DFT results

LaCuNiGe2 (lanthanum copper nickel germanide) (P4/nmm) by MACE-MPA-0 (machine-learned potential) (remark: without LO-TO splitting) -> ω_max(Γ) 212 cm-1